First-principles data

[HSE06] RbAm2Cl6 (P-31m): calculated band gap Eg = 0.21 eV
[GW (G0W0 from r2SCAN)] CuGa2AsTe2 (I-4m2): calculated band gap Eg = 0.97 eV
[HSE06] ZnHgKF6 (P-31c): calculated band gap Eg = 0.61 eV
[HSE06] Mg4Ag3F12 (Im-3): calculated band gap Eg = 0.11 eV
[GW (G0W0 from r2SCAN)] Cd7MgO8 (P3m1): calculated band gap Eg = 1.55 eV
[HSE06] Sr5As3 (P63/mcm): calculated band gap Eg = 0.75 eV
[evGW0] Ba3Sr2Ti5O15 (C2/m), on the r2SCAN structure: calculated band gap Eg = 3.61 eV [experiment: Ba0.6Sr0.4TiO3 (alloy, Pm-3m): optical gap 3.1 eV (ceramic, UV-vis absorption)]
[G0W0 from r2SCAN] chalcopyrite GaAgSe2 (I-42d), structure relaxed at the r²SCAN level: calculated band gap Eg = 1.66 eV [experiment: band gap 1.8 eV (chalcopyrite, 298 K)]
[HSE06] Cu2KCl4 (Fddd): calculated band gap Eg = 0.19 eV
[HSEsol] spinel Fe2ZnO4 (Fd-3m): calculated band gap Eg = 2.69 eV [experiment: optical gap 1.9 eV (spinel, bulk)]
[GW (G0W0 from r2SCAN)] AlGaCu2S4 (I-4): calculated band gap Eg = 2.69 eV
[HSE06] OsSnLi4O6 (C2): calculated band gap Eg = 1.81 eV